Simulation summary

With PBEsol, we obtain for the (100) surface of SrAg2Si2 (space group I4/mmm) (8.6 Å film) (remark: doubtful) a DOS near E_F (about ±0.2 eV) of 0.389 states/eV per atom.